We ran the bands' velocities (r2SCAN, with PBEsol's spin-orbit correction) on LiPt₇ (Fm3̄m, no. 225) and found that its plasma energy in r2SCAN is 5.83 eV. We ran r²SCAN on La₅Au₂ (C2/c, no. 15) and found that its plasma energy in r2SCAN is 1.90 eV, its resistivity at 300 K of a square wire 8 nm wide in r2SCAN is 264.7 μΩ cm, its phonon-limited resistivity at 77 K by Ziman's formula in r2SCAN is 61.24 μΩ cm, its Drude lifetime of the electrons at 300 K in r2SCAN is 5.2 fs, its rise of the phonon-limited resistivity with temperature at 300 K in r2SCAN is 0.338 % per K and its ratio of the highest to the lowest resistivity by direction in r2SCAN is 1.23. When TiPd₂Al₃ (P4/mmm, no. 123) is calculated with r²SCAN, the plasma energy in r2SCAN is 4.45 eV, the resistivity at 300 K of a square wire 8 nm wide in r2SCAN is 32.6 μΩ cm, the phonon-limited resistivity at 77 K by Ziman's formula is 2.58 μΩ cm, the Drude lifetime of the electrons at 300 K in r2SCAN is 13.9 fs, the rise of the phonon-limited resistivity with temperature at 300 K in r2SCAN is 0.373 % per K and the ratio of the highest to the lowest resistivity by direction in r2SCAN is 1.19. When Zr₈C₄O₃ (C2/m, no. 12) is calculated with r²SCAN, the plasma energy in r2SCAN is 3.31 eV, the resistivity at 300 K of a square wire 8 nm wide in r2SCAN is 64.8 μΩ cm, the phonon-limited resistivity at 77 K by Ziman's formula in r2SCAN is 4.05 μΩ cm, the Drude lifetime of the electrons at 300 K in r2SCAN is 9.3 fs, the rise of the phonon-limited resistivity with temperature at 300 K is 0.434 % per K and the ratio of the highest to the lowest resistivity by direction in r2SCAN is 1.76. We ran r²SCAN on Y₅Pd₂Al₃ (Cmcm, no. 63) and found that its plasma energy in r2SCAN is 2.09 eV, its resistivity at 300 K of a square wire 8 nm wide in r2SCAN is 123.2 μΩ cm, its phonon-limited resistivity at 77 K by Ziman's formula in r2SCAN is 24.30 μΩ cm, its Drude lifetime of the electrons at 300 K is 8.78 fs, its rise of the phonon-limited resistivity with temperature at 300 K in r2SCAN is 0.353 % per K and its ratio of the highest to the lowest resistivity by direction in r2SCAN is 1.81. We ran r²SCAN on Th₂Cu₇Al₃ (P2/m, no. 10) and found that its plasma energy in r2SCAN is 4.05 eV, its resistivity at 300 K of a square wire 8 nm wide in r2SCAN is 36.4 μΩ cm, its phonon-limited resistivity at 77 K by Ziman's formula in r2SCAN is 4.16 μΩ cm, its Drude lifetime of the electrons at 300 K is 12.0 fs, its rise of the phonon-limited resistivity with temperature at 300 K in r2SCAN is 0.361 % per K and its ratio of the highest to the lowest resistivity by direction in r2SCAN is 1.25. We ran r²SCAN on famatinite-type Cu₃SbSe₄ and found that its plasma energy in r2SCAN is 1.79 eV, its resistivity at 300 K of a square wire 8 nm wide in r2SCAN is 122.5 μΩ cm, its phonon-limited resistivity at 77 K by Ziman's formula in r2SCAN is 13.88 μΩ cm, its Drude lifetime of the electrons at 300 K in r2SCAN is 20.8 fs, its rise of the phonon-limited resistivity with temperature at 300 K in r2SCAN is 0.350 % per K and its ratio of the highest to the lowest resistivity by direction in r2SCAN is 1.46. When SrNiGe (Pnma, no. 62) is calculated with r²SCAN, the plasma energy in r2SCAN is 2.47 eV, the Drude lifetime of the electrons at 300 K is 13.3 fs, the rise of the phonon-limited resistivity with temperature at 300 K is 0.354 % per K, the ratio of the highest to the lowest resistivity by direction is 3.89 and the phonon-limited resistivity at 300 K along the best direction is 38.71 μΩ cm. We ran r²SCAN on Ni₃RhSi₄ (Pm, no. 6) and found that its plasma energy in r2SCAN is 4.26 eV, its resistivity at 300 K of a square wire 8 nm wide in r2SCAN is 26.7 μΩ cm, its phonon-limited resistivity at 77 K by Ziman's formula is 8.08 μΩ cm, its Drude lifetime of the electrons at 300 K in r2SCAN is 7.2 fs, its rise of the phonon-limited resistivity with temperature at 300 K in r2SCAN is 0.348 % per K and its ratio of the highest to the lowest resistivity by direction in r2SCAN is 3.70. When Er₂CuGa (P4/mmm, no. 123) is calculated with r²SCAN, the plasma energy in r2SCAN is 4.20 eV, the resistivity at 300 K of a square wire 8 nm wide in r2SCAN is 44.8 μΩ cm, the phonon-limited resistivity at 77 K by Ziman's formula in r2SCAN is 7.64 μΩ cm, the Drude lifetime of the electrons at 300 K in r2SCAN is 7.5 fs, the rise of the phonon-limited resistivity with temperature at 300 K in r2SCAN is 0.345 % per K and the ratio of the highest to the lowest resistivity by direction in r2SCAN is 1.17. We ran r²SCAN on Hf₂CS MAX phase and found that its plasma energy in r2SCAN is 3.41 eV, its resistivity at 300 K of a square wire 8 nm wide in r2SCAN is 35.5 μΩ cm, its phonon-limited resistivity at 77 K by Ziman's formula in r2SCAN is 1.67 μΩ cm, its Drude lifetime of the electrons at 300 K in r2SCAN is 29.6 fs, its rise of the phonon-limited resistivity with temperature at 300 K is 0.418 % per K and its ratio of the highest to the lowest resistivity by direction in r2SCAN is 2.04. When Hf4C3N (R-3m) is calculated with r²SCAN, the plasma energy in r2SCAN is 4.70 eV, the resistivity at 300 K of a square wire 8 nm wide in r2SCAN is 32.5 μΩ cm, the phonon-limited resistivity at 77 K by Ziman's formula in r2SCAN is 1.18 μΩ cm, the Drude lifetime of the electrons at 300 K in r2SCAN is 16.5 fs, the rise of the phonon-limited resistivity with temperature at 300 K is 0.489 % per K and the ratio of the highest to the lowest resistivity by direction in r2SCAN is 1.91. We ran r²SCAN on MgCuAl2 (Cmcm) and found that its plasma energy in r2SCAN is 6.54 eV, its resistivity at 300 K of a square wire 8 nm wide in r2SCAN is 15.0 μΩ cm, its phonon-limited resistivity at 77 K by Ziman's formula in r2SCAN is 0.65 μΩ cm, its Drude lifetime of the electrons at 300 K in r2SCAN is 18.2 fs, its rise of the phonon-limited resistivity with temperature at 300 K in r2SCAN is 0.395 % per K and its ratio of the highest to the lowest resistivity by direction is 1.69. We ran r²SCAN on Y2Ni3Sn5 (Cmc21) and found that its plasma energy in r2SCAN is 2.18 eV, its resistivity at 300 K of a square wire 8 nm wide in r2SCAN is 87.4 μΩ cm, its phonon-limited resistivity at 77 K by Ziman's formula in r2SCAN is 15.38 μΩ cm, its Drude lifetime of the electrons at 300 K in r2SCAN is 12.6 fs, its rise of the phonon-limited resistivity with temperature at 300 K in r2SCAN is 0.350 % per K and its ratio of the highest to the lowest resistivity by direction is 2.21. When YPt7Si2 (I4/mmm) is calculated with the bands' velocities (r2SCAN, with PBEsol's spin-orbit correction), the plasma energy in r2SCAN is 3.91 eV. When Sc₂Hf₃N₄ (P3̄m1, no. 164) is calculated with the bands' velocities (r2SCAN, with PBEsol's spin-orbit correction), the plasma energy in r2SCAN is 3.02 eV. We ran r²SCAN on Zr4AlN2 (Cmcm) and found that its plasma energy in r2SCAN is 3.27 eV, its resistivity at 300 K of a square wire 8 nm wide in r2SCAN is 29.6 μΩ cm, its phonon-limited resistivity at 77 K by Ziman's formula in r2SCAN is 4.51 μΩ cm, its Drude lifetime of the electrons at 300 K in r2SCAN is 11.1 fs, its rise of the phonon-limited resistivity with temperature at 300 K in r2SCAN is 0.408 % per K and its ratio of the highest to the lowest resistivity by direction in r2SCAN is 3.92. We ran r²SCAN on Y5Ni2Al3 (Cmcm) and found that its plasma energy in r2SCAN is 1.99 eV, its resistivity at 300 K of a square wire 8 nm wide in r2SCAN is 138.9 μΩ cm, its phonon-limited resistivity at 77 K by Ziman's formula in r2SCAN is 22.44 μΩ cm, its Drude lifetime of the electrons at 300 K is 9.55 fs, its rise of the phonon-limited resistivity with temperature at 300 K in r2SCAN is 0.358 % per K and its ratio of the highest to the lowest resistivity by direction in r2SCAN is 1.65. We ran r²SCAN on CaAu₃In₃ (Pmmn, no. 59) and found that its plasma energy in r2SCAN is 4.97 eV, its resistivity at 300 K of a square wire 8 nm wide in r2SCAN is 32.2 μΩ cm, its phonon-limited resistivity at 77 K by Ziman's formula is 4.88 μΩ cm, its Drude lifetime of the electrons at 300 K in r2SCAN is 9.1 fs, its rise of the phonon-limited resistivity with temperature at 300 K in r2SCAN is 0.341 % per K and its ratio of the highest to the lowest resistivity by direction in r2SCAN is 1.64. We ran r²SCAN on ThMgCd₄ (P6/mmm, no. 191) and found that its plasma energy in r2SCAN is 4.82 eV, its resistivity at 300 K of a square wire 8 nm wide in r2SCAN is 28.9 μΩ cm, its phonon-limited resistivity at 77 K by Ziman's formula in r2SCAN is 5.10 μΩ cm, its Drude lifetime of the electrons at 300 K is 9.06 fs, its rise of the phonon-limited resistivity with temperature at 300 K in r2SCAN is 0.342 % per K and its ratio of the highest to the lowest resistivity by direction in r2SCAN is 1.56. When Ta₃S₂ (I4/mmm, no. 139) is calculated with the bands' velocities (r2SCAN, with PBEsol's spin-orbit correction), the plasma energy in r2SCAN is 4.18 eV. When Ti₃Ni₄Al₂ (P3̄m1, no. 164) is calculated with r²SCAN, the plasma energy in r2SCAN is 2.34 eV, the resistivity at 300 K of a square wire 8 nm wide in r2SCAN is 148.6 μΩ cm, the phonon-limited resistivity at 77 K by Ziman's formula in r2SCAN is 20.87 μΩ cm, the Drude lifetime of the electrons at 300 K in r2SCAN is 7.1 fs, the rise of the phonon-limited resistivity with temperature at 300 K in r2SCAN is 0.362 % per K and the ratio of the highest to the lowest resistivity by direction is 1.01. When Ir₃Zn₅ (Cmmm, no. 65) is calculated with the bands' velocities (r2SCAN, with PBEsol's spin-orbit correction), the plasma energy in r2SCAN is 4.01 eV. When Hf₂PbC MAX phase is calculated with r²SCAN, the plasma energy in r2SCAN is 5.38 eV, the resistivity at 300 K of a square wire 8 nm wide in r2SCAN is 20.9 μΩ cm, the phonon-limited resistivity at 77 K by Ziman's formula in r2SCAN is 2.92 μΩ cm, the Drude lifetime of the electrons at 300 K in r2SCAN is 10.3 fs, the rise of the phonon-limited resistivity with temperature at 300 K is 0.373 % per K and the ratio of the highest to the lowest resistivity by direction in r2SCAN is 4.20.